hybrid DFT (HSE06) predicts that V2Mo2O11 (space group Cc, #9) has a calculated smallest direct gap of 2.46 eV.

hybrid DFT (HSE06) predicts that MgCd2Se2S (space group Cmc21) has a calculated smallest direct gap of 2.46 eV.

HSEsol predicts that Cu3PSe3S (space group Pmn21, #31) has a calculated smallest direct gap of 1.63 eV, a calculated SOC-corrected band gap of 1.55 eV, a theoretical density of 5.31 g/cm3 and an E_compound − E_competing phases of -2 meV/atom.

hybrid DFT (HSE06) predicts that SrCa2CdO4 (space group I4/mmm, #139) has a calculated smallest direct gap of 4.03 eV, a calculated SOC-corrected band gap of 3.38 eV, a theoretical density of 4.95 g/cm3 and an E_compound − E_competing phases of 30 meV/atom.